Calculated properties

formula	space group	theory	result
titanium tungsten nitride TiWN	P31m, trigonal	r²SCAN	E_form -0.94 eV atom⁻¹
CaPd2Au4	I4/mmm	HSE	density of electronic states g(E) within roughly 0.2 eV on either side of the Fermi level 0.252 states/eV per atom